Computed values

Calculations on the (110) orthorhombic Co2MoNb3 surface (No. 42) (6.4-Å-thick slab) with DFT (PBEsol) yield a workfunction of 4.35 eV.
With revPBE, we obtain for the (010) hexagonal Ti2SiGe surface (No. 187) (5.2-Å-thick slab) a workfunction of 3.68 eV.
With r2SCAN+rVV10, we obtain for the (010) monoclinic NbTaP2 surface (No. 8) (6.7-Å-thick slab) a workfunction of 4.93 eV.
Calculations on a free-standing 2D crystal of rhombohedral SnCoCl6 (No. 146) (1 ML) with DFT-LDA yield a workfunction of 6.44 eV.